We ran PBE on AlAg (#221) and found that its formation energy is 0.03 eV/atom. We ran LDA+U on CrNbO4 (chromium niobate) (#119) (+0.5% (110) biaxial strain) and found that its net magnetic moment is 0.50 μB/atom. When ordered Ga0.5Al0.5As (#160) (-2.4% biaxial strain in (0001), no Poisson relaxation) is calculated with PBEsol (remark: doubtful), the mean electronic relative permittivity is 11.09 and the long-wavelength refractive index (mean over directions) is 3.330. When AgAuSe (#67) is calculated with rev-vdW-DF2, the hole mass (harmonic mean over directions) is 0.619 m_e. When ordered Y3Ga0.5Al0.5N4 (#156) is calculated with MACE-MPA-0 (machine-learned potential), the elastic constant C44 is 71.41 GPa, the Poisson's ratio (Hill average) is 0.339, the longitudinal speed of sound in a polycrystal is 5.518 km/s, the transverse speed of sound in a polycrystal is 2.723 km/s and the elastic Debye temperature is 361.3 K. We ran PBE on Cr3Mn3Ge2 (#187) and found that its net magnetic moment is 0.50 μB/atom. We ran SCAN on ordered RuGe0.25Si0.75 (#146) (+4.5% strain along [0001], no Poisson relaxation) and found that its calculated smallest direct gap is 0.277 eV. When Ga3Al2As2Sb3 (Imm2) (+5.4% shear strain between [001] and [010]) is calculated with PBEsol, the calculated smallest direct gap is 0.234 eV. We ran MACE-MPA-0 (machine-learned potential) on TiVCo2Si2 (#11) (+1% (001) biaxial strain) and found that its volume is 12.8 Å³/atom. We ran PET-MAD-S 1.6 (machine-learned potential) on ordered Si0.5Ge0.5O2 (#109) (uniaxial [001] strain of +2%) (remark: without LO-TO splitting) and found that its highest zone-center phonon frequency is 893 cm-1. When KBiTi2O6 (Fm-3m) (at 4 GPa) is calculated with PBE+SOC (remark: doubtful), the mean electron effective mass is 0.34 m_e. We ran PBEsol on half-Heusler HfNiSi (+3% biaxial strain in (001), no Poisson relaxation) and found that its calculated smallest direct gap is 1.032 eV. When Pb2FeNbO6 (Pmm2) (spins ferromagnetic) is calculated with r2SCAN, the largest spin moment on one atom is 4.003 μB. Measurements on PbFe0.5Nb0.5O3 (alloy, rhombohedral perovskite, R3) find an ordered moment of 2.55 μB (polycrystal, for Fe, 4.2 K, neutron diffraction). When CoPtNi2 (#10) is calculated with WC, the net magnetic moment is 0.86 μB/atom. When LaBiAl2O6 (#44) is calculated with PBE, the density is 7.432 g/cm³, the mean distance to the nearest neighbour is 2.016 Å, the lattice constant a is 5.394 Å, the lattice constant b is 7.594 Å, the lattice constant c is 5.431 Å and the mean distance from the Bi site to its 5 nearest neighbours is 2.449 Å. When Sr6Y2Cr4O15 (#5) is calculated with PBE+U, the calculated gap between filled and empty bands at the mesh's k-points, which can be wider than the band gap (0 if under 0.1 eV) is 1.56 eV.